Simulation summary

At the GGA-PBEsol level, Ga5As2Sb3 in Imm2 shows a formation energy of -0.18 eV per atom.

At the r²SCAN level, Ti<sub>2</sub>WPd in P4/mmm, No. 123 shows a resistivity from phonons at 300 K (in the basal plane) of 15.11 μΩ cm, a resistivity from phonons at 300 K (along c) of 28.30 μΩ cm, an electron-phonon coupling constant λ of 0.386 and an electrons' mean free path at 300 K of 7.445 nm.

According to HISS, NaBTiO<sub>4</sub> in I-4, No. 82 has a lowest optical phonon at the zone centre (negative if imaginary) of 126.1 cm⁻¹.

At the GGA-PBEsol level, Mg<sub>2</sub>AsCl in P4/mmm, No. 123 shows a formation energy of -0.95 eV per atom.